Calculated properties

DFT (PBE) predicts that CdHg2Te3 (space group C2) has a shortest distance from Te to its first shell of neighbours of 2.716 Å and a longest distance from Te to its first shell of neighbours of 2.954 Å.